Calculations on an O atom (bonded to 1 In, 1 Ga and 1 Zn; 2.63 Å from the defect) at an O vacancy with one H 4.1 Å away (charge -1; as H on metal; the missing O was bonded to 2 Ga and 1 Zn; the metals nearest to the vacant site are In at 2.0 Å, In at 2.1 Å, In at 2.4 Å, Ga at 2.8 Å and Ga at 3.5 Å) in amorphous form of InGaZnO4 with r²SCAN (remark: not checked against measurements; a learned potential made the glass; it may ionize in a larger cell; metals trap two of the electrons, and in HSE06 such forms are almost never as stable as charge +1; without the cell's charged background, about 0.2 eV higher per unit of positive charge; with the core hole its sign may differ) yield an initial-state O 1s binding-energy shift (relative to its element's mean in the defect-free film) of -0.01 eV and an initial-state O 1s binding-energy shift (relative to the same atom without the defect) of -0.40 eV.

Calculations on the reaction Ir(cod)(Cp)* → Ir(Cp)* + cod* on Ir(211) (cod: 1,5-cyclooctadiene) with r²SCAN+rVV10//rev-vdW-DF2 (remark: this method puts whole depositions too far uphill; an adsorbate's ring lies on the surface, and has nearly left its metal) yield a reaction energy (each species adsorbed separately) of -1.91 eV.

Calculations on an N atom (bonded to 2 C and Si, and to Ti of the surface) of intact adsorbed SiMe3(NMe2) on bare anatase TiO2(101) (coverage 0.86 per nm²) with HSE06 ΔSCF on r²SCAN+rVV10 geometries (remark: its lab check passed, but had no case like this) yield a core-level N 1s binding energy (from the vacuum level of the adsorbate-free surface, calibrated to one measured line) of 404.40 eV.

Calculations on the aqueous cleavage of the Si-H bond of Si-H at a corner of a ten-atom cage cut from silicon and capped with H, as on a (111) face (a cluster model of silicon) by water (helped by H3PO4) (3 extra explicit H2O, [etchant] = 1 M, associative pathway) with ωB97M-V/SMD//B3LYP-D4 (remark: this method missed its lab check; in ωB97M-V/SMD it lies below a neighboring minimum, so is no barrier from that side) yield a Gibbs energy of the first transition state relative to the separated reactants (Si-O forms and H transfer, 25 °C) of 147.8 kJ/mol.

Calculations on interstitial O near the interface of nitrided SiO2 on Si(110) (9.4 Å into the Si from interface 2, bonded to 2 Si at charge 0) with r²SCAN (remark: one site in one model; shallow levels aren't counted) yield a stable charge across the gap of Si of 0.00 e.

Calculations on randomly distributed substitutional Ru on Ti sites in TiSi2 [#70] (concentration 9% on the titanium sublattice, 2.9 per 100 sites overall) with PBEsol yield a shortest distance from Ru to the nearest Ru of 3.19 Å, a shortest distance from Ru to the nearest Ti of 3.15 Å, a shortest distance from Ru to the nearest Si of 2.48 Å, a shortest distance from Ti to the nearest Ti of 3.13 Å, a shortest distance from Ti to the nearest Si of 2.49 Å and a shortest distance from Si to the nearest Si of 2.46 Å.

Calculations on a gain peak (mostly the antisymmetric N-H stretch of NH2 bonded to Si) in the infrared difference spectrum (after less before, reacting groups only, field normal to the surface, 20 cm-1 line width) of the step N-H* + SiMe3(NMe2) → N-SiMe3* + HNMe2 on NH2/H-terminated Si(100)-(2×1) (one of each per dimer, all NH2 on the same side of the dimer row) (simulation cell of 1.2 nm²) with r²SCAN+rVV10 (remark: not checked against measurements; the product may have lower forms) yield an infrared intensity gained (per cell, as that of one line of the same height) of 1.8 km/mol.

Calculations on the reaction Ni(CO)4* → Ni(CO)3* + CO* on Ni/Si-terminated NiSi(111) precovered with 6.9 CO per nm² (1.16 nm² cell) with RPBE//rev-vdW-DF2 (remark: the surface itself rearranges; the layer rearranges into a higher form than its reference, and a lower one may exist; it binds differently on the clean surface; the clean surface's value is doubtful) yield an energy of the transition state less that on the clean surface, both relative to the gas of 1.28 eV.

With HSE06 ΔSCF on r²SCAN+rVV10 geometries, we obtain for a C atom (bonded to H, 2 C and Hf; one of 5 alike) of intact adsorbed HfCp(NMe2)3 on GaAs(110) (clean surface) (surface coverage 0.74 nm⁻²) (remark: not checked against measurements) a core-level C 1s binding-energy shift (relative to C bonded to H, 2 C and Hf in gaseous HfCp(NMe2)3) of -0.07 eV.

Calculations on the protolytic ligand substitution of RhF6(g) with CH3C(O)OH(g) that produces Rh(CH3C(O)O)F5(g) and releases HF(g) with PW6B95-D3(BJ)//ωB97X-D3(BJ) (remark: the same calculation in ωB97M-V missed its lab check on transition metals' reaction enthalpies) yield a reaction enthalpy at 298 K of -91.8 kJ/mol.

Calculations on Br on Te's site in ZnTe [F-43m] with DD-RSH-CAM yield a distance from the Br atom to its nearest neighbour, Zn (charge +1) of 2.68 Å, a displacement of the Br atom from the lattice site (charge +1) of 0.03 Å, a distance from the Br atom to its nearest neighbour, Zn (charge -1) of 2.50 Å and a displacement of the Br atom from the lattice site (charge -1) of 0.80 Å.

Calculations on interstitial Si near the interface of HfO2/SiO2 on Si(001) (2.6 Å into the amorphous SiO2 from interface 1, the upper (001) face of Si against SiO2, bonded to 2 O at charge +2, bonded to 1 O + 2 Si at charge -2) with r²SCAN (remark: one site in one model; one charge is only metastable; its depth differs with its charge; the same calculation in HSE06 missed its lab check) yield a transition level above valence band of Si (+2/+1) of -0.47 eV.